At the r2SCAN level, a neutral C vacancy in Sc3C (R-3m) (36-atom cell, Sc-rich) shows a formation energy of 0.2 eV.